First-principles data

the gas-phase dissociation Ru(CO)4(py) → Ru(CO)4 + pyridine (py: pyridine) was studied in ωB97M-V//ωB97X-D3(BJ) (remark: not checked against measurements), where its bond dissociation energy at 0 K equals 1.03 eV. HfSSe (Se-Hf-S from the top) on SnS₂ in the AbC BcA stacking (sites lettered from the bottom, anions in capitals, strained to a common lattice) was studied in rev-vdW-DF2 (remark: not checked against measurements), where its valence band maximum relative to the vacuum above equals -5.915 eV and its conduction band minimum relative to the vacuum above equals -5.470 eV. Within r2SCAN+rVV10//rev-vdW-DF2, the reaction SiH2N(CH3)2* → SiHN(CH3)2* + H* on Mo/Si-terminated tetragonal MoSi2(110) (remark: not checked against measurements) is found to have a reaction energy (each species adsorbed separately) of -0.08 eV. one added water molecule (whole or as two hydroxyls) in amorphous In-Ga-Zn oxide (In:Ga:Zn = 1:4:1) (mean over sites beside voids) was studied in HSE06 (remark: a learned potential made the glass; not checked against measurements, and a related check on crystals missed), where its energy as two hydroxyls less that as the whole molecule equals -0.30 eV. Within HSE06, F on O's site next to La on Zr's site in monoclinic ZrO2 [P21/c] (charge +1, spin 1/2, on the O site with 3 Zr at a mean 2.09 Å, about C1 symmetry) (remark: a lower, rearranged state exists) is found to have a net spin on all the F atoms of 0.00 electrons, a net spin on all the La atoms of 0.02 electrons, a net spin on all the O atoms of 1.01 electrons and a net spin on all the Zr atoms of -0.03 electrons. Within ωB97X-D3(BJ), gaseous Cr(CO)4(NMe3)⁻ (doublet, anion of: tetracarbonyl(trimethylamine)chromium) is found to have a highest Hirshfeld spin population on one carbonyl ligand of 0.22 and a Hirshfeld spin population on the trimethylamine ligand of 0.07. Within ωB97M-V/SMD//B3LYP-D4, the reaction Si(OSiH₃)₃-OH + HO₂⁻ (aq, Si-O cleavage, anion O-O bond kept, SiO₂ cluster model) (3 further explicit waters, etchant at 1 mol/L, associative path) (remark: this method missed its lab check) is found to have an electronic energy of the product complex relative to the separated reactants of -41.2 kJ/mol. Vacancy-mediated Be diffusion in ruthenium [P6₃/mmc, no. 194] (on Ru's site, paired with a vacancy of Ru) was studied in PBEsol on r2SCAN geometries (remark: the same calculation in r2SCAN missed its lab check on differences between solutes), where its activation energy of diffusion with equilibrium vacancies equals 4.55 eV and its activation energy of diffusion at a fixed vacancy concentration equals 1.51 eV. The Li interstitial complexed with Be incorporated on the Ga sublattice in beta-gallium(III) oxide (charge +1, spin 1/2, on the Ga site with 4 O at a mean 1.84 Å, about Cs symmetry, nucleus: Ga with 5 O at 1.82 to 1.99 Å and 1 Li at 2.36 Å, 2.35 Å from the atom with the most spin) was studied in r2SCAN on HSE06 geometries (remark: the isotropic part lacks core polarization; in a test radical the isotropic part was over 25% off the all-electron value), where its isotropic ⁶⁹Ga hyperfine coupling a equals -87.5 MHz and its axial ⁶⁹Ga hyperfine coupling b (A∥ = a + 2b) equals 1.75 MHz. C incorporated on the N sublattice complexed with C incorporated on the N sublattice in 2H-aluminum nitride (charge +1, spin 1/2, about Cs symmetry, nucleus: N with 4 Al at 1.88 to 1.90 Å, 3.23 Å from the atom with the most spin, mean of 2 alike) was studied in PBEsol on HSE06 geometries (remark: this charge is never the stable one), where its isotropic ¹⁴N hyperfine coupling a equals 3.65 MHz, its axial ¹⁴N hyperfine coupling b (A∥ = a + 2b) equals 1.26 MHz, its quadrupole coupling eQVzz/h of ¹⁴N equals -0.34 MHz and its net spin on the atom (in its Voronoi cell) equals 0.024 electrons. A Ga-site vacancy complexed with Si incorporated on the Ga sublattice in 3C-gallium phosphide (charge +1, spin 3/2, about Cs symmetry, nucleus: P with 3 Ga at 2.34 to 2.37 Å, 3.92 Å from the atom with the most spin, mean of 2 alike) was studied in HSE06 (remark: the ground state is unsure), where its net spin on the atom (in its Voronoi cell) equals 0.621 electrons, its net s spin on the atom (in its PAW sphere) equals 0.025 electrons, its net p spin on the atom (in its PAW sphere) equals 0.326 electrons and its net d spin on the atom (in its PAW sphere) equals -0.001 electrons. The reaction O-H* + O-SiHMe(OEt)* → (O)2SiHMe* + EtOH (later ligand exchange; following O-H* + SiHMe(OEt)2 → O-SiHMe(OEt)* + EtOH; the grafted Si is bonded to one O of the surface) on non-crystalline SiO₂ bearing 4.1 surface OH groups per nm² (1.45 nm² cell) was studied in transition-state theory on RPBE//r2SCAN+rVV10 (remark: r2SCAN+rVV10 missed its lab check on barriers; one patch of a glass that a learned potential made; the reference surface relaxed to a lower form), where its log10 of the rate constant of crossing the barrier in s⁻¹ (100 °C) equals -6.8, its log10 of the rate constant of crossing the barrier in s⁻¹ (200 °C) equals -2.9, its log10 of the rate constant of crossing the barrier in s⁻¹ (300 °C) equals -0.4 and its log10 of the rate constant of crossing the barrier in s⁻¹ (400 °C) equals 1.4. Within r2SCAN ΔSCF on r2SCAN+rVV10 geometries, a Cl atom (bonded to Sn; Cl-Sn 2.34 Å) of intact adsorbed SnCl4 on (OH + H)/Si(100)-(2×1) (one pair per dimer, all OH on one side of the row) (coverage 0.85 per nm²) (remark: its lab check passed, but had no case like this; the surface is metastable, as it has a lower form; at best metastable, as a reacted form is lower; less sure, as electrons probably drifted into a level that the hole pulls down) is found to have a core-level Cl 2p3/2 binding energy (from the vacuum level of the adsorbate-free surface, calibrated to one measured line) of 203.37 eV. MoF₆* dissociation to MoF₅* + F* on Si/Mo(321) with 5.4 Si atoms/nm² (1.11 nm² cell) was studied in rev-vdW-DF2 (remark: this method missed its lab check on clean surfaces' barriers; further bonds break past the saddle), where its activation barrier from the adsorbed reactant equals 0.36 eV and its energy of the transition state relative to the gas-phase reactant equals -1.65 eV. Within RPBE//rev-vdW-DF2, the elementary step CH₃N(CH)CH₂CH₂N(CH₃)CH₃* + * → CH₃N(CH₃)CH₂CH₂NCH₃* + CH* on Al-terminated Ni₂Al₃(101̄1) is found to have an activation barrier from the adsorbed reactant of 0.82 eV. A surface Hf atom (bonded to 6 O, and to O of the adsorbate; 1.6 Å below the adsorbate-free surface's top heavy atom) beside reacted H2O (split into OH (on Hf) and H (on N)) on aminated m-HfO₂(001) with 3.8 bridging NH₂/nm² and 3.8 bridging OH/nm² (coverage 0.95 per nm²) was studied in PBEsol ΔSCF on r2SCAN+rVV10 geometries (remark: its lab check passed, but had no case like this; the surface is metastable, as it has a lower form; its calibration, in a metal, may not carry over; other products may be lower; less sure for a transition metal in a compound), where its core-level Hf 4f7/2 binding energy (from the vacuum level of the adsorbate-free surface, calibrated to one measured line) equals 20.54 eV. Within r²SCAN, an In atom (neighbours O at 2.10, 2.20, 2.25, 2.27 and 2.42 Å; H at 1.80 Å; nearest metal In at 3.02 Å; 1.8 Å from the defect) at interstitial H (charge -1; as H on metal; nearest metals In at 1.8 Å, In at 1.9 Å, Zn at 2.9 Å, In at 3.0 Å and In at 3.2 Å) in amorphous In-Zn oxide (In:Zn = 2:1) (remark: such values missed their lab check, which had only other elements; a learned potential made the glass; usually not the lowest form at this charge) is found to have a quadrupole coupling C_Q of ¹¹⁵In of -291 MHz and a field-gradient asymmetry η of 0.28. Within LAK on r2SCAN geometries, an O atom (bonded to 2 Ga; 3.97 Å from the defect) at an O vacancy with two H 4.2 and 7.2 Å away (charge +2; as one H on metal and a hydroxyl; the missing O was bonded to 3 Ga; the metals nearest to the vacant site are Ga at 1.9 Å, Ga at 2.2 Å, Ga at 2.3 Å, Ga at 3.0 Å and Ga at 3.0 Å) in indium gallium oxide (amorphous, 1 In per 5 Ga) (remark: such values missed their lab check; a learned potential made the glass) is found to have a quadrupole coupling C_Q of ¹⁷O of 4.95 MHz. Within r2SCAN+rVV10//rev-vdW-DF2, the reaction Ir(Cp)* → Ir* + (Cp)* on Ir(100) (remark: this method puts whole depositions too far uphill) is found to have a reaction energy (each species adsorbed separately) of -0.14 eV. An N atom (in C2H6N; bonded to 2 C, and to Ti of the surface) of reacted ZrCp(NMe2)3 (split into C9H17N2Zr (on Si and Ti) and C2H6N (on Ti)) on bare TiSi₂ (001) substrate (C54 phase) (coverage 0.64 per nm²) was studied in RPBE ΔSCF on r2SCAN+rVV10 geometries (remark: its lab check passed, but had no case like this; the thin slab distorts; the surface is metastable, as it has a lower form; other products may be lower), where its core-level N 1s binding energy (from the Fermi level, calibrated to one measured line) equals 397.82 eV. a (001) superlattice of perovskite BaTiO3 and BaSnO3 (3 and 1 cation planes in turn, stress-free, space group Amm2, pseudocubic axes a ≤ b) was studied in PBEsol on r2SCAN+rVV10 geometries (remark: not checked against measurements), where its mean Born effective charge of Sn along a equals 4.45 e, its mean Born effective charge of Sn along b equals 4.45 e, its mean Born effective charge of Sn along c equals 5.54 e, its mean Born effective charge of O along a equals -2.72 e, its mean Born effective charge of O along b equals -2.72 e and its mean Born effective charge of O along c equals -2.94 e. SiH₂I₂ adsorbed on Si-terminated IrSi(011) (axes b < a < c) carrying 7.6 preadsorbed Si per nm² (1.57 nm² cell) was studied in rev-vdW-DF2, where its I-Si bond length within the adsorbate equals 2.47 Å and its Si-H bond length within the adsorbate equals 1.49 Å. Within transition-state theory on HSE06-D3(BJ)//r2SCAN+rVV10, the etch step (*Ge)3GeBr + NH3(g) → (*Ge)3Ge(NH2) + HBr(g) (NH3 replacing Br) on Ge(111), with one Br on each top Ge atom (1.25 nm² cell) (remark: r2SCAN+rVV10 missed its lab check on barriers; a higher saddle may lie on the way; other bonds change too) is found to have a log10 of the rate of crossing the barrier in s⁻¹ (from the gas at 1 Torr, per free site, 25 °C) of -15.0, a log10 of the rate of crossing the barrier in s⁻¹ (from the gas at 1 Torr, per free site, 250 °C) of -8.0, a log10 of the rate of crossing the barrier in s⁻¹ (from the gas at 1 Torr, per free site, 600 °C) of -4.2 and a log10 of the rate constant of crossing the barrier in s⁻¹ (from the adsorbed state, 25 °C) of -8.3. Within r2SCAN+rVV10//rev-vdW-DF2, Ru(chd)(CO)3 adsorbed on Al-terminated RuAl(100) precovered with 16.1 H per nm² (1.61 nm² cell, chd: 1,3-cyclohexadiene) (remark: the same calculation in rev-vdW-DF2 missed its lab check on clean surfaces) is found to have an adsorption energy (negative if bound) of -2.13 eV and a change in adsorption energy from the clean surface (positive if weaker) of -0.96 eV. interstitial F in amorphous In-Ga-Zn-O with an In:Ga:Zn atomic ratio of 5:1:6 was studied in r²SCAN (remark: a learned potential made the glass; not checked against measurements; a lower hop is often missed; one hop doesn't show how mobile it is), where its standard deviation over sites of the lowest single-hop barrier (charge -1, F moves to another place) equals 0.50 eV. Within ωB97M-V//ωB97X-D3(BJ), the gas-phase insertion pathway from VOCl₃ + SiCl₂ to VO(SiCl₃)Cl₂ (remark: this method missed its lab check on transition metals' reaction enthalpies; a species has a lower, rearranged form) is found to have a reaction enthalpy at 298 K of -132.5 kJ/mol, a Gibbs energy of reaction at 100 °C and 1 bar of -70.5 kJ/mol, a Gibbs energy of reaction at 200 °C and 1 bar of -52.5 kJ/mol, a Gibbs energy of reaction at 300 °C and 1 bar of -34.5 kJ/mol and a Gibbs energy of reaction at 400 °C and 1 bar of -16.5 kJ/mol. Within binary-encounter-Bethe (BEB) theory on G0W0 levels//ωB97X-D3(BJ), gaseous CH2ClBr (name: bromochloromethane) (remark: not checked against measurements) is found to have an electron-impact ionization rate coefficient (Maxwellian electrons, kT = 2 eV) of 2.5e-16 m³/s, an electron-impact ionization rate coefficient (Maxwellian electrons, kT = 3 eV) of 2.2e-15 m³/s, an electron-impact ionization rate coefficient (Maxwellian electrons, kT = 5 eV) of 1.5e-14 m³/s and an electron-impact ionization rate coefficient (Maxwellian electrons, kT = 10 eV) of 7.6e-14 m³/s. nitrogen-doped γ-InSe, R3m, with N substituting for 2% of the Se atoms (3.4×10²⁰ /cm³) (bulk layered crystal, periodic array of neutral dopants, site beside 3 In (in its layer's lower half, along z), at the undoped r2SCAN+rVV10 lattice, site symmetry 3m, no spin-orbit coupling) was studied in r2SCAN on r2SCAN+rVV10 geometries (remark: not checked against measurements; another form is close in energy, and other methods may prefer it; its carriers are neither clearly free nor bound), where its shift of the conduction band edge on doping (aligned at the host's cores) equals -0.036 eV, its spectral weight kept by the conduction band edge equals 98 %, its share of the conduction band edge on N equals 0.8 % and its spin splitting of the conduction band edge (minority minus majority) equals 0.016 eV. breaking of the silicon-oxygen (Si-O) bond of Si(C₆H₅)(OH)₂-OSiH₃, a cluster model of a low-k film or a silane monolayer, by HF in water (3 further explicit waters, etchant at 1 mol/L, associative path) was studied in ωB97M-V/SMD//B3LYP-D4 (remark: this method missed its lab check), where its gas-phase electronic part of the Gibbs energy barrier at 25 °C equals -9.0 kJ/mol, its continuum solvation part of the Gibbs energy barrier at 25 °C equals -3.5 kJ/mol, its zero-point part of the Gibbs energy barrier at 25 °C equals 9.0 kJ/mol, its thermal enthalpy part of the Gibbs energy barrier at 25 °C equals -1.9 kJ/mol and its entropic (-TΔS) part of the Gibbs energy barrier at 25 °C equals 57.9 kJ/mol. Within r2SCAN+rVV10 on rescaled PBEsol geometries, a (335) slab of nickel [Fm3̄m, no. 225] (unreconstructed, vicinal to (111)) (remark: not checked against measurements) is found to have a work function of 4.74 eV. In the lab, Ni (Fm-3m) shows a work function of 5.35 eV. Within r2SCAN on HSE06 geometries, Si incorporated on the As sublattice complexed with Si incorporated on the As sublattice in zincblende gallium arsenide [F4̄3m, no. 216] (charge -1, spin 1/2, about C2v symmetry, nucleus: As with 4 Ga at 2.45 to 2.46 Å, 4.01 Å from the atom with the most spin, mean of 2 alike) (remark: probably depends on the cell's size; rough, as it's sensitive to the k-mesh; the isotropic part lacks core polarization; in a test radical the isotropic part was over 25% off the all-electron value) is found to have an isotropic ⁷⁵As hyperfine coupling a of -1.88 MHz and an axial ⁷⁵As hyperfine coupling b (A∥ = a + 2b) of 6.37 MHz. a single Ir adatom on monolayer h-BN under 1.5% of biaxial tension was studied in PBEsol (remark: the same calculation in r2SCAN+rVV10 missed its lab check on metal adatoms; functionals disagree on its spin), where its adsorption energy from the free atom (negative if bound) equals -1.752 eV.